{"formula": "GePb4C4Sn", "sg": "I-4", "xc": "DFT-r2SCAN", "maximum phonon frequency at Γ (simulation cell) [cm-1]": 550.1}